{"compound": "MgHfN2", "space_group": "I41/amd", "method": "r2SCAN", "formation energy from the elements [eV per atom]": -1.7}
{"compound": "monticellite (calcium magnesium orthosilicate)", "space_group": "Pnma", "method": "r2SCAN", "formation energy from the elements [eV per atom]": -3.2, "observed": "formation enthalpy = -2253.1 kJ/mol (monticellite, 298 K)"}
{"compound": "rutile titanium(IV) oxide", "space_group": "P42/mnm", "method": "r2SCANh", "formation energy from the elements [eV per atom]": -3.4, "observed": "formation enthalpy = -945 kJ/mol (rutile, 298 K)"}
{"compound": "monoclinic trilithium tantalate (Li3TaO4)", "space_group": "P2/c", "method": "HSE06", "formation energy from the elements [eV per atom]": -2.6}
{"compound": "cubic In3TeS3", "space_group": "I-43m", "method": "r2SCAN", "formation energy from the elements [eV per atom]": -0.6}
{"compound": "LiCuMg28Al2O32", "space_group": "Cmmm", "method": "r2SCANh", "formation energy from the elements [eV per atom]": -2.9}
{"compound": "cubic Ac2HgZn", "space_group": "Fm-3m", "method": "r2SCAN", "formation energy from the elements [eV per atom]": -0.4}
{"compound": "monoclinic zirconium tritelluride (ZrTe3)", "space_group": "P21/m", "method": "r2SCAN+rVV10", "formation energy from the elements [eV per atom]": -0.8}
{"compound": "monoclinic In8Ga16Al7SbO48", "space_group": "C2", "method": "r2SCANh", "formation energy from the elements [eV per atom]": -2.2}
{"compound": "hexagonal Pt3B", "space_group": "P6/mmm", "method": "r2SCAN", "formation energy from the elements [eV per atom]": -0.1}
{"compound": "monoclinic CaNiSi", "space_group": "P21/c", "method": "r2SCAN", "formation energy from the elements [eV per atom]": -0.6}
{"compound": "hexagonal Na6ZnO4", "space_group": "P63mc", "method": "r2SCAN", "formation energy from the elements [eV per atom]": -1.5}
{"compound": "cubic nickel monogermanide (NiGe)", "space_group": "P213", "method": "r2SCAN", "formation energy from the elements [eV per atom]": -0.1}
{"compound": "Ta24NbW7", "space_group": "Fm-3m", "method": "r2SCAN", "formation energy from the elements [eV per atom]": 0.0}
{"compound": "triclinic Ba2Ti11O24", "space_group": "P-1", "method": "HSE06", "formation energy from the elements [eV per atom]": -3.2}
{"compound": "Zr2Te3", "space_group": "R-3", "method": "r2SCAN", "formation energy from the elements [eV per atom]": -1.1}
{"compound": "Sr2Pd3P3", "space_group": "Immm", "method": "r2SCAN", "formation energy from the elements [eV per atom]": -1.0}
{"compound": "triclinic Mg7Cd8ZnTe8Se8", "space_group": "P1", "method": "HSEsol", "formation energy from the elements [eV per atom]": -0.9}
{"compound": "ZnTe", "space_group": "F-43m", "system": "no spin", "method": "r2SCAN+rVV10", "formation energy from the elements [eV per atom]": -0.5, "observed": "ZnTe (F-43m): formation enthalpy = -117.57 kJ/mol"}
{"compound": "AgCuZnGeS4", "space_group": "I-4", "method": "HSE06", "formation energy from the elements [eV per atom]": -0.5}
{"compound": "trigonal CaSnTeO6", "space_group": "P312", "method": "r2SCAN", "formation energy from the elements [eV per atom]": -1.9}
{"compound": "Sr16MoSi7O32", "space_group": "P1", "method": "r2SCAN0", "formation energy from the elements [eV per atom]": -3.2}
{"compound": "trigonal MgCdSeS", "space_group": "P3m1", "method": "HSEsol", "formation energy from the elements [eV per atom]": -1.1}
{"compound": "CaAu4Cd2", "space_group": "I4/mmm", "method": "r2SCAN", "formation energy from the elements [eV per atom]": -0.5}
{"compound": "monoclinic YAl3N4", "space_group": "Cm", "method": "LDA", "formation energy from the elements [eV per atom]": -1.5}
{"compound": "ZnBe15Te8S8", "space_group": "C2", "method": "r2SCANh", "formation energy from the elements [eV per atom]": -0.8}
{"compound": "hexagonal Ti4CdC3", "space_group": "P63/mmc", "method": "r2SCAN", "formation energy from the elements [eV per atom]": -0.8}
{"compound": "monoclinic HfNb2C3", "space_group": "C2/m", "method": "r2SCAN", "formation energy from the elements [eV per atom]": -0.8}
{"compound": "Hg2Cd2ZnTe5", "space_group": "I-4m2", "method": "r2SCAN+rVV10", "formation energy from the elements [eV per atom]": -0.4}
{"compound": "cubic Hg3BeTe4", "space_group": "P-43m", "method": "r2SCANh", "formation energy from the elements [eV per atom]": -0.3}
{"compound": "orthorhombic strontium metavanadate (SrV2O6)", "space_group": "Pnma", "method": "r2SCAN", "formation energy from the elements [eV per atom]": -2.8}
{"compound": "triclinic InAl7Ti8N16", "space_group": "P-1", "system": "spin-restricted", "method": "r2SCAN", "formation energy from the elements [eV per atom]": -1.4}